Calculated properties

1. Cs4BaU3O12 (space group Im-3): r2SCAN ΔE<sub>f</sub> -2.98 eV per atom
2. CsTlTiO<sub>3</sub> (space group Cmcm): HSEsol ΔE<sub>f</sub> -2.25 eV per atom
3. Cs5SbS4 (space group P1): r²SCAN+rVV10 ΔE<sub>f</sub> -1.13 eV per atom
4. YNi<sub>2</sub>P<sub>2</sub> (space group I4/mmm): r2SCAN ΔE<sub>f</sub> -1.09 eV per atom
5. MnBe<sub>4</sub>Si (space group F-43m): r2SCAN ΔE<sub>f</sub> -0.09 eV per atom
6. Sr<sub>2</sub>FeInO<sub>5</sub> (space group Ima2): r2SCAN ΔE<sub>f</sub> -2.35 eV per atom
7. Al3CrO6 (space group R3): r²SCAN+U ΔE<sub>f</sub> -3.13 eV per atom
8. Mn6Ru2Au (space group I4/mmm): r2SCAN ΔE<sub>f</sub> -0.18 eV per atom
9. YWN3 (space group P212121): r2SCAN ΔE<sub>f</sub> -1.19 eV per atom
10. BaTc<sub>2</sub>Sb<sub>2</sub> (space group I4/mmm): r²SCAN+rVV10 ΔE<sub>f</sub> -0.29 eV per atom
11. Na<sub>3</sub>Rh<sub>7</sub>B<sub>6</sub> (space group F222): r2SCAN ΔE<sub>f</sub> -0.35 eV per atom
12. Ba5Mn3O12 (space group R-3m): r²SCAN+U ΔE<sub>f</sub> -2.45 eV per atom
13. TlAu<sub>4</sub>I<sub>5</sub> (space group Cmm2): r²SCAN+rVV10 ΔE<sub>f</sub> -0.14 eV per atom
14. NaZnAs (space group P4/nmm): r2SCAN ΔE<sub>f</sub> -0.54 eV per atom
15. Y<sub>2</sub>Ni<sub>3</sub>B<sub>6</sub> (space group Cmmm): PBE ΔE<sub>f</sub> -0.57 eV per atom
16. LaNiGeH (space group Cc): r2SCAN ΔE<sub>f</sub> -0.68 eV per atom
17. LiAg2F6 (space group C2/c): r2SCAN ΔE<sub>f</sub> -1.66 eV per atom
18. Ca<sub>3</sub>AlP<sub>3</sub> (space group Pnma): r²SCAN+rVV10 ΔE<sub>f</sub> -1.28 eV per atom
19. Hg<sub>3</sub>AsF<sub>6</sub> (space group P-31m): r²SCAN+rVV10 ΔE<sub>f</sub> -1.73 eV per atom
20. CsCl-type lanthanum monotelluride: PBE ΔE<sub>f</sub> -1.46 eV per atom [lab value: LaTe (Fm-3m): formation enthalpy -279.2 kJ/mol (298 K, Knudsen effusion mass spectrometry)]
21. Cs2PdBr3Cl (space group Cmc21): r²SCAN+rVV10 ΔE<sub>f</sub> -1.47 eV per atom
22. CoMnF<sub>4</sub> (space group I4<sub>1</sub>md): r²SCAN+U ΔE<sub>f</sub> -2.65 eV per atom
23. LiSO3F (space group C2/m): rev-vdW-DF2 ΔE<sub>f</sub> -1.85 eV per atom
24. Al<sub>3</sub>BC<sub>3</sub> (space group P6<sub>3</sub>/mmc): r2SCAN ΔE<sub>f</sub> -0.21 eV per atom
25. YAB (yttrium aluminum borate) (space group R32): PBE ΔE<sub>f</sub> -2.81 eV per atom
26. LiLa<sub>2</sub>AuO<sub>6</sub> (space group R-3): r2SCAN ΔE<sub>f</sub> -2.29 eV per atom
27. KCoS<sub>2</sub> (space group I-4m2): r2SCAN ΔE<sub>f</sub> -0.76 eV per atom
28. NaLiTa2O6 (space group Immm): PBEsol ΔE<sub>f</sub> -2.71 eV per atom
29. CsTaN<sub>2</sub>Br<sub>6</sub> (space group I-4m2): r²SCAN+rVV10 ΔE<sub>f</sub> -1.09 eV per atom
30. MoSbCl<sub>8</sub> (space group P2): r²SCAN+U+rVV10 ΔE<sub>f</sub> -0.95 eV per atom
31. Rb<sub>3</sub>ScAs<sub>2</sub>O<sub>6</sub> (space group P-3m1): r2SCAN ΔE<sub>f</sub> -2.14 eV per atom
32. CaLaCoO<sub>4</sub> (space group Cmmm): r²SCAN+U ΔE<sub>f</sub> -2.72 eV per atom